First-principles data

According to HISS, ordered Sn0.8Ge0.2Se(100) surface (space group I4) (film thickness 13.9 Å) has a computed energy band gap of 0.66 eV.